Computed values

ScPd2Bi (Fm-3m) by r2SCAN → average Sc Bader charge 1.61 e, average Pd Bader charge -0.80 e, average Bi Bader charge -0.02 e
magnesium selenate (Cmce, No. 64) by r2SCAN → average Mg Bader charge 1.80 e, average Se Bader charge 3.03 e, average O Bader charge -1.21 e
La2Au4GeSi3 (P-4m2, No. 115) by r2SCAN → average La Bader charge 1.64 e, average Au Bader charge -1.10 e, average Ge Bader charge 0.14 e, average Si Bader charge 0.33 e
SrLaPd4 (F-43m, No. 216) by r2SCAN → average Sr Bader charge 1.28 e, average La Bader charge 1.44 e, average Pd Bader charge -0.68 e
Cu3(SeO3)2Cl2 (P-1, No. 2) by r²SCAN+U → average Cu Bader charge 1.23 e, average Se Bader charge 2.11 e, average Cl Bader charge -0.61 e, average O Bader charge -1.12 e
La2CoZnC (P4/mmm, No. 123) by r2SCAN → average La Bader charge 1.37 e, average Co Bader charge -0.17 e, average Zn Bader charge -1.05 e, average C Bader charge -1.53 e
KInCl2F2 (P4/mmm, No. 123) by r2SCAN → average K Bader charge 0.89 e, average In Bader charge 2.09 e, average Cl Bader charge -0.72 e, average F Bader charge -0.78 e
Sr2SeF2 (I4/mmm, No. 139) by r2SCAN → average Sr Bader charge 1.62 e, average Se Bader charge -1.51 e, average F Bader charge -0.86 e
ScZrPdIn (P4mm, No. 99) by r2SCAN → average Sc Bader charge 1.50 e, average Zr Bader charge 1.15 e, average Pd Bader charge -1.58 e, average In Bader charge -1.07 e
K3NpO2F5 (I41/amd) by r²SCAN+U → average K Bader charge 0.90 e, average Np Bader charge 3.04 e, average O Bader charge -0.93 e, average F Bader charge -0.78 e
LiMnVF6 (P321) by r²SCAN+U → average Li Bader charge 0.92 e, average Mn Bader charge 1.68 e, average V Bader charge 2.13 e, average F Bader charge -0.79 e
KNaBeH4 (P63, No. 173) by r2SCAN → average K Bader charge 0.82 e, average Na Bader charge 0.85 e, average Be Bader charge 1.61 e, average H Bader charge -0.82 e
Tl2Ag5F12 (P-1) by r2SCAN → average Tl Bader charge 1.94 e, average Ag Bader charge 0.88 e, average F Bader charge -0.69 e
C6H5AgN2O2S (P21/c, No. 14) by r²SCAN+rVV10 → average Ag Bader charge 0.58 e, average C Bader charge 0.62 e, average O Bader charge -1.26 e, average N Bader charge -1.28 e, average H Bader charge 0.13 e, average S Bader charge 0.11 e
Li4P2O8·4H2O (P21/c, No. 14) by r2SCAN → average Li Bader charge 0.90 e, average H Bader charge 0.62 e, average P Bader charge 3.85 e, average O Bader charge -1.36 e
Tl4OBrF (P21/m) by r²SCAN+rVV10 → average Tl Bader charge 0.67 e, average O Bader charge -1.18 e, average Br Bader charge -0.67 e, average F Bader charge -0.81 e